formula, symmetry, method, enthalpy of formation [eV atom⁻¹]
Ir4Bi4SeS3, R3, r2SCAN, -0.3
Zn2Ag2Cd4SrBa, #38, r2SCAN, -0.2
MgZn7S6Se2, P3m1, PBEsol, -0.8
LuOsSi3, I4mm, optB86b-vdW, -0.5